{"formula": "BaPtTe", "sg": "P63/mmc", "xc": "GGA-PBEsol", "isotropic shear modulus μ (Hill approximation) [GPa]": 27.85, "aggregate Young's modulus Y (VRH) [GPa]": 73.06, "c11 [GPa]": 128.3, "c12 [GPa]": 75.95, "c13 [GPa]": 36.22, "c33 [GPa]": 72.96}
{"formula": "Cs2AgAuTe2", "sg": "Amm2", "xc": "rev-vdW-DF2", "volume per atom [Å3/atom]": 38}